Computed values

A neutral Ga monovacancy (V_{Ga}) (site 1 of 3) in rhombohedral Ga7P6As [R3] (28 atoms per supercell, pure elements as reference) was studied in DFT-r2SCAN, where its formation energy equals 4.78 eV.
A neutral In monovacancy (V_{In}) (site 1 of 4) in monoclinic In4Ga3P7 [Cm] (42 atoms per supercell, pure elements as reference) was studied in DFT-r2SCAN, where its formation energy equals 4.37 eV.